Sc-Zr-Rh-Zn compound ScZr2Rh4Zn in R-3m by r²SCAN (remark: elastically unstable) → density 8.99 g/cm³